DFT results

| crystal | case | method | remark | highest occupied level of the slab relative to the vacuum level before reaction [eV] | slab LUMO energy vs. vacuum before the reaction step [eV] |
|---|---|---|---|---|---|
| H/Si(110) at a coverage of one H on every top-layer Si atom | etch step (*Si)(*SiH)2SiH + HBr(g) → (*Si)(*SiH)SiHBr + *SiH2 (HBr breaking the Si-Si chain bond), periodic slab with a lateral area of 1.25 nm² | r²SCAN+rVV10 | its k-points omit Γ, so the gap may be too wide | -5.31 | -3.23 |
| geminal-silanol-terminated α-quartz SiO2(0001) (9.7 OH nm⁻²) | etch step (*O)Si(OH)3 + H2O(g) + NH3(g) → *OH + NH3(g) + Si(OH)4(g) (H2O breaking the last Si-O back bond, with NH3 as the proton's relay; once the site has reacted with 1 H2O), periodic slab with a lateral area of 1.44 nm² | r²SCAN+rVV10 | - | -7.94 | -1.64 |